Computed values

Within DFT-PBEsol, NbP (niobium monophosphide) (space group F-43m) is found to have a ρ of 4.879 g/cm3, an average nearest-neighbor distance of 2.392 angstrom, a unit cell dimension a of 5.525 angstrom and a shortest Nb–X distance (X any atom) of 2.392 angstrom. Experimentally, NbP (tetragonal, I41md) has a density of 6.5 g/cm³ (298 K).
Within DFT-r2SCAN, Pt3Ga7 (space group Im-3m) is found to have a ρ of 10.47 g/cm3, an average nearest-neighbor distance of 2.580 angstrom, a unit cell dimension a of 8.798 angstrom and a mean radius of the first coordination shell around the gallium site of 2.681 angstrom. When it is measured, a = 8.799 Å (Ir3Sn7 type (D8f)).
fcc titanium was studied in DFT-PBEsol, where its ρ equals 4.758 g/cm3, its average nearest-neighbor distance equals 2.869 angstrom, its unit cell dimension a equals 4.058 angstrom and its shortest Ti–X distance (X any atom) equals 2.869 angstrom. Experimentally, Ti (fcc, Fm-3m) has a = 4.116 Å (film, nanostructure, nanocrystalline, ECR plasma sputtered on NaCl, X-ray and electron diffraction). Experimentally, Ti (hcp, P63/mmc) has a density of 4.507 g/cm³ (293 K).
Within DFT-PBEsol, TiGe2 (titanium digermanide) (space group I4/mmm) is found to have a ρ of 6.393 g/cm3, an average nearest-neighbor distance of 2.751 angstrom, a unit cell dimension a of 2.751 angstrom, a lattice parameter c of 13.26 angstrom and a mean bond length between the Ge site and its 12 nearest neighbours of 2.941 angstrom. Experiment gives TiGe2 (TiSi2 type, Fddd) a density of 6.69 g/cm³ (X-ray).
Within DFT-PBEsol, Ce2ZrSe6 (space group P-3m1) is found to have a ρ of 6.280 g/cm3, an average nearest-neighbor distance of 2.813 angstrom, a unit cell dimension a of 4.871 angstrom, a lattice parameter c of 10.88 angstrom and a mean radius of the first coordination shell around the selenium site of 3.116 angstrom.
Hf (space group Fm-3m) was studied in DFT-PBEsol, where its ρ equals 13.69 g/cm3, its average nearest-neighbor distance equals 3.128 angstrom, its unit cell dimension a equals 4.424 angstrom and its mean bond length between the Hf site and its 12 nearest neighbours equals 3.128 angstrom. Experimentally, Hf (hexagonal, P63/mmc) has a density of 13.28 g/cm³ (293 K).
Within DFT-PBEsol, TiC (titanium(IV) carbide) (space group P6_3/mmc) is found to have a ρ of 4.728 g/cm3, an average nearest-neighbor distance of 2.187 angstrom, a unit cell dimension a of 3.008 angstrom, a lattice parameter c of 10.73 angstrom and a mean bond length between the C site and its 6 nearest neighbours of 2.195 angstrom. Experiment gives TiC (face-centred cubic, Fm-3m) a density of 4.93 g/cm³ (298 K).
Within DFT-PBEsol, Cd2Hg5S7 (space group R3m) is found to have a ρ of 6.803 g/cm3, an average nearest-neighbor distance of 2.541 angstrom, a unit cell dimension a of 4.156 angstrom, a lattice parameter c of 71.10 angstrom and a mean bond length between the S site and its 4 nearest neighbours of 2.543 angstrom.